VZr2Se6, two-dimensional structure
functional: PBEsol
near-Fermi-level density of states (DOS, window half-width ≈ 0.4 eV): 0.454 states/eV per atom
spin polarization near E_F: 69.10 %
largest single-site spin moment (m_max): 1.172 μB